DFT results

Crystal; Symmetry; Functional; Result
Zr3TiNi4In2Sb2; C2; hybrid DFT (HSE06); heat of formation -0.70 eV atom⁻¹
SrGaBi; Pnma; DFT-PBEsol; near-Fermi-level density of states (DOS, window half-width ≈ 0.4 eV) 0.193 states/eV per atom